formula	method	remark	relative stability vs an adatom on the pristine sheet at the deepest site (negative = more stable) [eV]
one C atom on free-standing monolayer h-BN with a divacancy	rev-vdW-DF2 on r²SCAN+rVV10 geometries	barely checked against measurements	-8.05